{"formula": "beta-Si3N4", "sg": "P63/m", "case": "N-site As, charge -1, spin 1/2, on the N site with 3 Si at a mean 1.74 Å, about C1 symmetry, nucleus: Si with 4 N at 1.70 to 1.73 Å, 4.75 Å from the atom with the most spin", "xc": "r2SCAN on HSE06 geometries", "remark": "this charge is never the stable one; the isotropic part lacks core polarization", "isotropic ²⁹Si hyperfine parameter A_iso [MHz]": -75.6, "axial component b of the ²⁹Si hyperfine tensor (A∥ = a + 2b) [MHz]": -3.50}
{"formula": "formation of the FeCl2⁺/Cl⁻ ion pair in electron collisions with free FeCl3 molecules", "xc": "CCSD(T)//ωB97X-D3(BJ)", "remark": "not checked against measurements", "thermodynamic energy threshold E_thr at 0 K [eV]": 9.02}
{"formula": "amorphous SiO2 surface with an OH density of 4.1 nm⁻²", "case": "reaction [C2F3O2]* + MoO2Cl2 → Cl* + [C2F3O2]MoO2Cl at a full inhibitor layer of CF3COOH (bound by CF3COOH + OH* → C2O2F3* + H2O; 3.4 per nm²), less one molecule per cell,, 1.45 nm² supercell, gas pressure 10 Pa", "xc": "transition-state theory on rev-vdW-DF2//r2SCAN+rVV10", "remark": "not checked against measurements; an unconfirmed saddle; one patch of a glass that a learned potential made; the slab has a lower form; with estimated vibrations", "lg(k/s⁻¹) for the reaction starting from the adsorbed state, 400 °C": 1.0}
{"formula": "a-In–Ga–Zn–O with cation ratio In:Ga:Zn = 2:1:2", "case": "Ga atom (bonded to 4 O; 3.70 Å from the defect) at interstitial H (charge -1; as H on metal; nearest metals Zn at 1.7 Å, In at 1.8 Å, In at 2.4 Å, In at 3.1 Å and Zn at 3.6 Å)", "xc": "HSE06 on r2SCAN geometries", "remark": "such values missed their lab check; a learned potential made the glass; usually not the lowest form at this charge", "gallium-71 quadrupolar coupling C_Q [MHz]": -13.6}
{"formula": "cubic Pt", "sg": "Fm-3m", "case": "close-packed ledge of type A, with a fourfold microfacet, on (111)-oriented surfaces, unreconstructed, monatomic step, from vicinal (557), terrace width 13.6 Å", "xc": "GGA-PBEsol", "remark": "rough, as it depends on the slab's thickness; such dipoles came out smaller than the few measured ones", "step-edge dipole p_step per unit cell along the step (positive if the work function drops) [D]": 0.068}
{"formula": "oxygen vacancy in amorphous In–Ga–Zn–O (In:Ga:Zn = 5:1:3)", "xc": "DD-PBE0", "remark": "a learned potential made the glass; not checked against measurements; leaves out sites that trap nothing; some of its traps are shallow in r2SCAN, and may ionise in a larger cell", "standard deviation of the ε(+2/0) transition level across defect sites [eV]": 0.22, "standard deviation among sites of the charge-state transition level (+2/0), after any energetically downhill hop in either charge state [eV]": 0.25, "inter-site standard deviation of the ε(+2/0) transition level, same-site charge states [eV]": 0.23}
{"formula": "a-In–Ga–Zn–O with cation ratio In:Ga:Zn = 1:3:6", "case": "O atom (neighbours Ga at 1.89 Å (which has 3 O), Zn at 1.95 Å (4 O), Zn at 1.98 Å (3 O), Zn at 2.24 Å (5 O); 2.9 Å from the defect) at an O vacancy (charge +1; the missing O was bonded to 2 Ga and 2 Zn; nearest metals Ga at 1.8 Å, Zn at 2.2 Å, Zn at 2.4 Å, Ga at 3.0 Å and Zn at 3.1 Å)", "xc": "r²SCAN", "remark": "not checked against measurements; a learned potential made the glass; it may ionize in a larger cell; this form is never the stable one in HSE06", "¹⁷O Fermi contact term [MHz]": -86.0, "¹⁷O hyperfine principal value (smallest in magnitude) [MHz]": -73.0, "¹⁷O hyperfine principal value (intermediate in magnitude) [MHz]": -73.0, "principal ¹⁷O hyperfine coupling constant of largest magnitude [MHz]": -112}
{"formula": "monoclinic HfO2", "case": "B at an interstitial site, charge 0, spin 1/2, about C1 symmetry, nucleus: Hf with 7 O at 2.06 to 2.36 Å and 1 B at 2.39 Å, 2.39 Å from the atom with the most spin", "xc": "r2SCAN on HSE06 geometries", "remark": "hardly checked against measurements for such a metal; this charge is never the stable one; the orbital term is left out, and may be large; the isotropic part lacks core polarization", "A_iso(¹⁷⁷Hf) [MHz]": -30.9, "axial part (A∥ − A_iso)/2 of the ¹⁷⁷Hf hyperfine tensor [MHz]": -0.92}
{"formula": "the 180° domain wall on (31-40) in wurtzite CuBr", "case": "an IDB* with a kink every 3½ cells, whose step moves those kinks, at -3% biaxial strain across the polar axis", "xc": "r²SCAN", "remark": "not checked against measurements", "γ_DW [mJ/m²]": -32, "energy barrier for domain-wall motion by one step, per unit area [mJ/m²]": 30.8, "ΔP between the adjacent domains [μC cm⁻²]": 67.6}
{"formula": "bare W(110)", "case": "reaction Ru(tmm)(CO)3 → Ru(tmm)(CO)3* (between the inhibitors; Ru(tmm)(CO)3 = tricarbonyl(trimethylenemethane)ruthenium) at a full inhibitor layer of (dimethylamino)trimethylsilane (bound by SiMe3(NMe2) → SiC5H14N* + ½ H2; 2.0 per nm²), 1.48 nm² cell, gas at 10 Pa", "xc": "transition-state theory on rev-vdW-DF2//r2SCAN+rVV10", "remark": "not checked against measurements; from a constrained structure, not a true saddle; the top may be a constrained point on the way into the layer; with estimated vibrations", "lg(k/s⁻¹) for the reaction starting from the adsorbed state, 250 °C": -3.8}
{"formula": "O-adsorbed diamond(100) (θ = 7.9 O/nm², clean starting surface: 2×1, symmetric dimers)", "case": "reaction 1/2 O2(g) → O(surface), 1.01 nm² supercell", "xc": "HSE06//r2SCAN+rVV10", "remark": "r2SCAN+rVV10 missed its lab check on metals; a rebuilt layer, which a real surface needn't reach; r2SCAN+rVV10's magnetism here may be an artefact", "average reaction energy from zero to this coverage [eV]": -2.74, "average reaction energy from 4.0 per nm² to this coverage [eV]": -2.64}
{"formula": "HF-induced B–O bond rupture in aqueous solution for the borosilicate glass model B(OH)F-OSi(OH)3", "case": "1 M etchant, 3 more waters treated explicitly, associative channel", "xc": "ωB97M-V/C-PCM//B3LYP-D4", "remark": "this method missed its lab check", "Gibbs free energy barrier at 25 °C (largest rise from the reactants or any preceding minimum, including off-path minima) [kJ/mol]": 47.5, "log10 k (Eyring, per bond, k in s⁻¹, 25 °C, 1 M etchant)": 4.5}
{"formula": "tetragonal BaTiO3", "case": "Ba-site In", "xc": "DD-RSH-CAM", "remark": "the perfect host is probably unstable at 0 K; this method missed its lab check on levels", "PL FWHM (300 K, hole capture, initial charge 0) [eV]": 0.62}
{"formula": "gas-phase reaction [Bi(OSiMe3)3]2 → 2 Bi(OSiMe3)3", "xc": "ωB97M-V//PBE0-D3(BJ)", "remark": "not checked against measurements", "heat of dissociation at 298 K [kJ/mol]": 101.5, "ΔG_r at 298 K and 1 bar [kJ/mol]": 31, "ΔG_r at 500 K and 1 bar [kJ/mol]": -19, "ΔG_r at 700 K and 1 bar [kJ/mol]": -69}
{"formula": "amorphous phase of InGaZnO4 (270 K/ps quench)", "case": "O atom (bonded to 3 In and 1 Ga at 1.87 to 2.20 Å), quenched, defect-free, sample ID 4", "xc": "LAK on r2SCAN geometries", "remark": "such values missed their lab check; a learned potential made the glass", "¹⁷O quadrupole coupling constant (C_Q) [MHz]": -1.57}
{"formula": "the reaction Al(C2H5)Cl* → AlCl* + C2H5* on Al-terminated Al3Ti(110)", "xc": "RPBE//rev-vdW-DF2", "forward barrier E_a,fwd, referenced to the adsorbed reactant [eV]": 0.44}